{"formula": "CdTe", "case": "Re_{Cd}, net spin moment: 4 μB for charge +1, 5 μB for charge 0, metastable defect configuration for charge +1", "xc": "HISS", "remark": "such barriers missed their lab check, and real ones can be far lower", "ΔE_b for electron capture, q = +1 (classical, from potential energy curves along the configuration coordinate) [eV]": 0.54, "Marcus activation energy for electron capture by the defect in charge state +1 [eV]": 0.61, "Marcus hole-capture barrier, q = 0 [eV]": 0.03}
{"formula": "bare (0001)-oriented β-Si3N4 surface", "case": "F atom (bonded to Si of the surface; one of 2 alike) of reacted F2 (split into 2 × F (on Si)), θ = 0.67 nm⁻²", "xc": "r²SCAN on r²SCAN+rVV10 geometries", "remark": "the surface is metastable, as it has a lower form; other products may be lower", "ground-state Bader charge of F [e]": -0.84, "QTAIM charge of F in the presence of the core hole, including the hole's charge [e]": -0.02, "core-hole-induced increase in the adsorbate's Bader electron count (overestimates CT)": 0.18, "initial-state ΔBE(F 1s) range across like atoms (max − min) [eV]": 0.10}
{"formula": "a-InGaO (In:Ga = 2:1)", "case": "Ga atom (neighbours O at 1.88, 1.89, 1.90 and 2.00 Å; H at 1.77 Å; nearest metal In at 2.96 Å; 1.77 Å from the defect) at interstitial H (charge -1; as H on metal; nearest metals Ga at 1.8 Å, In at 1.9 Å, Ga at 2.5 Å, Ga at 2.9 Å and Ga at 3.1 Å)", "xc": "r²SCAN", "remark": "such values missed their lab check; a learned potential made the glass; usually not the lowest form at this charge", "⁷¹Ga quadrupolar coupling constant C_Q [MHz]": -11.3, "asymmetry parameter of the nuclear quadrupole interaction": 0.48}
{"formula": "amorphous In2O3", "case": "O atom (bonded to 3 In at 2.06 to 2.12 Å) (the lower in coupling of 2 such), defect-free, quenched sample 6", "xc": "r²SCAN with semicore states", "remark": "such values missed their lab check; a learned potential made the glass", "¹⁷O NMR quadrupolar coupling parameter C_Q [MHz]": 4.96}